Calculated properties

SrTa2SO5 (space group Cm) by DFT (r2SCAN) → density 6.527 g/cm³, mean distance to the nearest neighbour 2.098 Å, lattice constant a 5.405 Å, lattice constant b 9.484 Å, lattice constant c 5.624 Å, β of the conventional cell 97.58 °